Simulation summary

r²SCAN run on Ca2Pt2Cu (Immm) finished: ε2 at 3 eV excluding the intraband (Drude) term = 9.3, ε2 at 5 eV excluding the intraband (Drude) term = 6.9
r²SCAN run on ordered Hf0.5Zr0.5Ir3 (P4/mmm) finished: ε2 at 0.5 eV excluding the intraband (Drude) term = 49, ε2 at 0.75 eV excluding the intraband (Drude) term = 33, ε2 at 1 eV excluding the intraband (Drude) term = 31, ε2 at 1.25 eV excluding the intraband (Drude) term = 43, ε2 at 1.5 eV excluding the intraband (Drude) term = 24, ε2 at 2 eV excluding the intraband (Drude) term = 21
r²SCAN run on half-Heusler TiIrSn finished: ε2 at 3 eV excluding the intraband (Drude) term = 9.4, ε2 at 5 eV excluding the intraband (Drude) term = 10
r²SCAN run on AcAg2 (P6/mmm) finished: ε2 at 0.5 eV excluding the intraband (Drude) term = 40, ε2 at 0.75 eV excluding the intraband (Drude) term = 38, ε2 at 1 eV excluding the intraband (Drude) term = 44, ε2 at 1.25 eV excluding the intraband (Drude) term = 43, ε2 at 1.5 eV excluding the intraband (Drude) term = 24, ε2 at 2 eV excluding the intraband (Drude) term = 7.4
r²SCAN run on V2WCr3 (Cmmm) finished: ε2 at 3 eV excluding the intraband (Drude) term = 30, ε2 at 5 eV excluding the intraband (Drude) term = 13
r²SCAN run on BaAcAg4 (P6/mmm) finished: ε2 at 3 eV excluding the intraband (Drude) term = 5.2, ε2 at 5 eV excluding the intraband (Drude) term = 3.6
r²SCAN run on Ti3WIr2 (Cmmm) finished: ε2 at 0.5 eV excluding the intraband (Drude) term = 50, ε2 at 0.75 eV excluding the intraband (Drude) term = 37, ε2 at 1 eV excluding the intraband (Drude) term = 41, ε2 at 1.25 eV excluding the intraband (Drude) term = 41, ε2 at 1.5 eV excluding the intraband (Drude) term = 42, ε2 at 2 eV excluding the intraband (Drude) term = 41
r²SCAN run on Sc2CoPt (P4/mmm) finished: ε2 at 3 eV excluding the intraband (Drude) term = 13, ε2 at 5 eV excluding the intraband (Drude) term = 11
r²SCAN run on La4Pd2Cu5 (P2/m) finished: ε2 at 0.5 eV excluding the intraband (Drude) term = 75, ε2 at 0.75 eV excluding the intraband (Drude) term = 47, ε2 at 1 eV excluding the intraband (Drude) term = 35, ε2 at 1.25 eV excluding the intraband (Drude) term = 28, ε2 at 1.5 eV excluding the intraband (Drude) term = 21, ε2 at 2 eV excluding the intraband (Drude) term = 13
r²SCAN run on MoMnInC (P-3m1) finished: ε2 at 0.5 eV excluding the intraband (Drude) term = 26, ε2 at 0.75 eV excluding the intraband (Drude) term = 19, ε2 at 1 eV excluding the intraband (Drude) term = 24, ε2 at 1.25 eV excluding the intraband (Drude) term = 24, ε2 at 1.5 eV excluding the intraband (Drude) term = 31, ε2 at 2 eV excluding the intraband (Drude) term = 23
r²SCAN run on Ba2SnN2 (Cmce) finished: ε2 at 3 eV excluding the intraband (Drude) term = 7.1, ε2 at 5 eV excluding the intraband (Drude) term = 5.9
r²SCAN run on Pd3Ag2Sn (Cmmm) finished: ε2 at 3 eV excluding the intraband (Drude) term = 8.7, ε2 at 5 eV excluding the intraband (Drude) term = 5.7
r²SCAN run on La2Pd4AgZn3 (P-4m2) finished: ε2 at 0.5 eV excluding the intraband (Drude) term = 62, ε2 at 0.75 eV excluding the intraband (Drude) term = 65, ε2 at 1 eV excluding the intraband (Drude) term = 45, ε2 at 1.25 eV excluding the intraband (Drude) term = 26, ε2 at 1.5 eV excluding the intraband (Drude) term = 19, ε2 at 2 eV excluding the intraband (Drude) term = 11
r²SCAN run on Cu5AgZn2 (Amm2) finished: ε2 at 3 eV excluding the intraband (Drude) term = 5.7, ε2 at 5 eV excluding the intraband (Drude) term = 5.3
r²SCAN run on Nb2Ga3Al4 (C2/m) finished: ε2 at 0.5 eV excluding the intraband (Drude) term = 20, ε2 at 0.75 eV excluding the intraband (Drude) term = 19, ε2 at 1 eV excluding the intraband (Drude) term = 23, ε2 at 1.25 eV excluding the intraband (Drude) term = 19, ε2 at 1.5 eV excluding the intraband (Drude) term = 22, ε2 at 2 eV excluding the intraband (Drude) term = 28
r²SCAN run on MgNiAl3 (P2_1/m) finished: ε2 at 0.5 eV excluding the intraband (Drude) term = 60, ε2 at 0.75 eV excluding the intraband (Drude) term = 55, ε2 at 1 eV excluding the intraband (Drude) term = 41, ε2 at 1.25 eV excluding the intraband (Drude) term = 38, ε2 at 1.5 eV excluding the intraband (Drude) term = 31, ε2 at 2 eV excluding the intraband (Drude) term = 26
r²SCAN run on Nb6RuPd (I4/mmm) finished: ε2 at 3 eV excluding the intraband (Drude) term = 19, ε2 at 5 eV excluding the intraband (Drude) term = 14
r²SCAN run on Ba2PdCu3Ge4 (P-4m2) finished: ε2 at 3 eV excluding the intraband (Drude) term = 8.9, ε2 at 5 eV excluding the intraband (Drude) term = 7.0
r²SCAN run on TaNb6In (Pm-3) finished: ε2 at 3 eV excluding the intraband (Drude) term = 16, ε2 at 5 eV excluding the intraband (Drude) term = 11
r²SCAN run on LaRu4P3 (P4/mmm) finished: ε2 at 3 eV excluding the intraband (Drude) term = 14, ε2 at 5 eV excluding the intraband (Drude) term = 7.9
r²SCAN run on Zr5GaSb2 (I4/mcm) finished: ε2 at 0.5 eV excluding the intraband (Drude) term = 68, ε2 at 0.75 eV excluding the intraband (Drude) term = 49, ε2 at 1 eV excluding the intraband (Drude) term = 33, ε2 at 1.25 eV excluding the intraband (Drude) term = 26, ε2 at 1.5 eV excluding the intraband (Drude) term = 18, ε2 at 2 eV excluding the intraband (Drude) term = 14
r²SCAN run on Hf3Au5 (P4/mmm) finished: ε2 at 0.5 eV excluding the intraband (Drude) term = 31, ε2 at 0.75 eV excluding the intraband (Drude) term = 30, ε2 at 1 eV excluding the intraband (Drude) term = 32, ε2 at 1.25 eV excluding the intraband (Drude) term = 28, ε2 at 1.5 eV excluding the intraband (Drude) term = 23, ε2 at 2 eV excluding the intraband (Drude) term = 17
r²SCAN run on Ca5Pt2Au (I4/mcm) finished: ε2 at 3 eV excluding the intraband (Drude) term = 4.8, ε2 at 5 eV excluding the intraband (Drude) term = 4.6
r²SCAN run on CaYMgGa (F-43m) finished: ε2 at 0.5 eV excluding the intraband (Drude) term = 24, ε2 at 0.75 eV excluding the intraband (Drude) term = 64, ε2 at 1 eV excluding the intraband (Drude) term = 29, ε2 at 1.25 eV excluding the intraband (Drude) term = 18, ε2 at 1.5 eV excluding the intraband (Drude) term = 21, ε2 at 2 eV excluding the intraband (Drude) term = 24
r²SCAN run on CuAsTe (Pnma) finished: ε2 at 3 eV excluding the intraband (Drude) term = 13, ε2 at 5 eV excluding the intraband (Drude) term = 8.9
r²SCAN run on Sc4Sb2PSe (P2/m) finished: ε2 at 0.5 eV excluding the intraband (Drude) term = 4.5, ε2 at 0.75 eV excluding the intraband (Drude) term = 7.8, ε2 at 1 eV excluding the intraband (Drude) term = 9.2, ε2 at 1.25 eV excluding the intraband (Drude) term = 11, ε2 at 1.5 eV excluding the intraband (Drude) term = 11, ε2 at 2 eV excluding the intraband (Drude) term = 10
r²SCAN run on Zr (Ibam) finished: ε2 at 3 eV excluding the intraband (Drude) term = 18, ε2 at 5 eV excluding the intraband (Drude) term = 6.7
r²SCAN run on V12Ge3As (Pmmm) finished: ε2 at 3 eV excluding the intraband (Drude) term = 21, ε2 at 5 eV excluding the intraband (Drude) term = 8.0
r²SCAN run on Ni3P (Cmcm) finished: ε2 at 0.5 eV excluding the intraband (Drude) term = 41, ε2 at 0.75 eV excluding the intraband (Drude) term = 45, ε2 at 1 eV excluding the intraband (Drude) term = 38, ε2 at 1.25 eV excluding the intraband (Drude) term = 34, ε2 at 1.5 eV excluding the intraband (Drude) term = 27, ε2 at 2 eV excluding the intraband (Drude) term = 17
r²SCAN run on SrCuGa3 (Cmcm) finished: ε2 at 0.5 eV excluding the intraband (Drude) term = 56, ε2 at 0.75 eV excluding the intraband (Drude) term = 32, ε2 at 1 eV excluding the intraband (Drude) term = 29, ε2 at 1.25 eV excluding the intraband (Drude) term = 22, ε2 at 1.5 eV excluding the intraband (Drude) term = 22, ε2 at 2 eV excluding the intraband (Drude) term = 15
r²SCAN run on Ba5Mg4Zn4 (I4/m) finished: ε2 at 3 eV excluding the intraband (Drude) term = 9.0, ε2 at 5 eV excluding the intraband (Drude) term = 2.5
r²SCAN run on CaPtZn (P-62m) finished: ε2 at 0.5 eV excluding the intraband (Drude) term = 37, ε2 at 0.75 eV excluding the intraband (Drude) term = 44, ε2 at 1 eV excluding the intraband (Drude) term = 30, ε2 at 1.25 eV excluding the intraband (Drude) term = 32, ε2 at 1.5 eV excluding the intraband (Drude) term = 30, ε2 at 2 eV excluding the intraband (Drude) term = 17